DFT results

compound  space group  case  method  result
MoZnN₂  No. 194  -  r2SCAN meta-GGA  electron band mass 0.53 m_0
ZnAlAsSe  R3m  -0.5% biaxial strain in the (0001) plane  GW (G0W0@r2SCAN)  calculated minimum direct band gap 2.706 eV